First-principles data

YReC2 (P63/mmc)
functional: G0W0 from r2SCAN
lifetime of electrons at 2 eV by G0W0: 16.0 fs
inelastic mean free path of electrons at 2 eV by G0W0: 5.1 nm
inelastic mean free path of electrons at 5 eV by G0W0: 1.6 nm
lifetime of holes at 2 eV by G0W0: 12.7 fs
inelastic mean free path of holes at 2 eV by G0W0: 4.2 nm

MgCu3H (Pm-3m)
functional: G0W0 from r2SCAN
lifetime of electrons at 2 eV by G0W0: 17.4 fs
inelastic mean free path of electrons at 2 eV by G0W0: 17.1 nm
inelastic mean free path of electrons at 5 eV by G0W0: 2.6 nm
lifetime of holes at 2 eV by G0W0: 16.6 fs
inelastic mean free path of holes at 2 eV by G0W0: 6.4 nm